Simulation summary

Compound; Space group; Theory; Mean electron mass [m_e]
ordered Na0.75Rb0.25F; Pm-3m; MS2; 0.56